At the HSE06-D3(BJ)//r2SCAN+rVV10 level, the etch step (*O)3Sn(OH) + HCl(g) → (*O)3SnCl + H2O(g) (HCl replacing OH; Sn in place of the reacting Si atom) on α-cristobalite SiO2(101) with 4.9 single silanols per nm² (1.63 nm² cell) (remark: r2SCAN+rVV10 missed its lab check on barriers; a higher saddle may lie on the way; the saddle covers only a later part of the step; the saddle covers only part of the step) shows a reverse barrier (from the adsorbed products) of 0.24 eV.
At the ωB97M-V//r2SCAN+rVV10 level, O3 adsorbed on amorphous InGaZnO4 with 6.9 OH per nm² (coverage 0.86 per nm², intact) (remark: not checked against measurements; one small patch, and a learned potential made the glass; the surface is metastable, as it has a lower form; a bond of the surface opens) shows an adsorption energy (negative if bound) of -1.00 eV.